Computed values

MgZnSi$_2$O$_6$ (space group R3); AM05; mean electron mass: 0.38 electron masses